Task: estimate the HSE06 result for an In vacancy with added 2 H near the interface of amorphous HfO2 on amorphous In2O3 (3.0 Å into the amorphous In2O3 from interface 1) (remark: one site in one model; includes a wider rearrangement of the stack; not checked against measurements).
Answer: reaction energy of passivation with H2 as the atomic reservoir, E_F at midgap of amorphous In2O3 (negative if exothermic) -4.60 eV

Q: What does ωB97M-V//ωB97X-D3(BJ) give for the gas-phase reaction of CuCl with GeH4 giving the oxidative-addition product CuH(GeH3)Cl?
A: The κ_Eckart at 100 °C for the highest TS on the triplet path is 2.1, the κ_Eckart at 200 °C for the highest TS on the triplet path is 1.6, the κ_Eckart at 300 °C for the highest TS on the triplet path is 1.3 and the κ_Eckart at 400 °C for the highest TS on the triplet path is 1.2.